Computed values

crystal & symmetry & case & functional & result & lab value \\
\hline
magnesium nitride & P6$_3$/mmc & - & DFT-r2SCAN & theoretical density 2.68 g/cc; cohesion energy 3.80 eV per atom & Mg3N2 (Ia-3): density 2.7 g/cm³, cohesive energy 442.96 kcal/mol (enthalpy of atomisation at 298.15 K) \\
Cs3Ag3C16Cl6 & Pc & no spin & r2SCAN+rVV10 & theoretical density 3.72 g/cc; cohesion energy 5.71 eV per atom & - \\
Cu$_2$ZnO$_4$ & Fd$\bar{3}$m & - & DFT-r2SCAN & theoretical density 6.03 g/cc; formation energy with respect to competing phases -16 meV atom⁻¹; cohesion energy 3.88 eV per atom & - \\
CaNi$_2$Sn$_2$ & P2$_1$/m & - & DFT-PBE & theoretical density 6.48 g/cc; formation energy with respect to competing phases 8 meV atom⁻¹; cohesion energy 3.95 eV per atom; total density of states (TDOS) at E$_F$ 0.57 per eV per atom & - \\
Tl$_3$NbS$_4$ & I$\bar{4}$3m & - & r2SCAN+rVV10 & theoretical density 6.22 g/cc; formation energy with respect to competing phases -39 meV atom⁻¹; cohesion energy 4.04 eV per atom & - \\
KPbO2F & P4/mbm & - & DFT-r2SCAN & theoretical density 6.31 g/cc; formation energy with respect to competing phases 114 meV atom⁻¹; cohesion energy 3.68 eV per atom & - \\
KCaBi & P63/mmc & - & r2SCAN+rVV10 & theoretical density 4.82 g/cc; cohesion energy 2.72 eV per atom & - \\
Cr$_2$Ru$_2$Ge & R$\bar{3}$m & - & DFT-PBEsol & theoretical density 9.93 g/cc; total density of states (TDOS) at E$_F$ 0.30 per eV per atom & - \\
LiMnAs & P4/nmm & - & r2SCAN+rVV10 & theoretical density 4.23 g/cc; cohesion energy 3.41 eV per atom & density 4.02 g/cm³ (LiMnP type, measured density) \\
ThAu2Al2 & P4/nmm & - & DFT-r2SCAN & theoretical density 11.22 g/cc; cohesion energy 4.77 eV per atom; total density of states (TDOS) at E$_F$ 0.36 per eV per atom & - \\
Li$_2$AgBiO$_4$ & C2/m & - & DFT-r2SCAN & theoretical density 6.00 g/cc; formation energy with respect to competing phases 106 meV atom⁻¹; cohesion energy 3.64 eV per atom & - \\
(PH$_3$Cl$_2$)(ICl) & P$\bar{1}$ & - & r2SCAN+D4 & theoretical density 2.60 g/cc; formation energy with respect to competing phases 121 meV atom⁻¹ & - \\
PrOsSi$_3$ & I4mm & - & DFT-PBE & theoretical density 7.56 g/cc; formation energy with respect to competing phases -5 meV atom⁻¹; total density of states (TDOS) at E$_F$ 0.36 per eV per atom & - \\
PaRe & Cmcm & - & DFT-r2SCAN & theoretical density 16.43 g/cc; formation energy with respect to competing phases 153 meV atom⁻¹; cohesion energy 6.96 eV per atom; total density of states (TDOS) at E$_F$ 0.68 per eV per atom & - \\
BaSbO2(OH)3 & P-1 & - & r2SCAN+rVV10 & theoretical density 5.07 g/cc; formation energy with respect to competing phases 6 meV atom⁻¹; cohesion energy 4.41 eV per atom & - \\
U2B2C & R-3m & - & DFT-r2SCAN & theoretical density 13.50 g/cc; formation energy with respect to competing phases 90 meV atom⁻¹; cohesion energy 6.59 eV per atom; total density of states (TDOS) at E$_F$ 0.84 per eV per atom & - \\